Calculated properties

Task: estimate the LAK on r²SCAN geometries result for an In atom (with a share of the trapped electrons; neighbours O at 2.08, 2.18, 2.21 and 2.27 Å; nearest metal Zn at 3.02 Å; 1.75 Å from the defect) at an O vacancy (charge 0; the missing O was bonded to 3 In; nearest metals In at 1.7 Å, In at 1.8 Å, In at 2.1 Å, Zn at 3.1 Å and In at 3.2 Å) in amorphous InGaZnO₄ (a-InGaZnO₄) (remark: such values missed their lab check, which had only other elements; a learned potential made the glass).
Answer: ¹¹⁵In C_Q 351 MHz and quadrupole asymmetry parameter η 0.76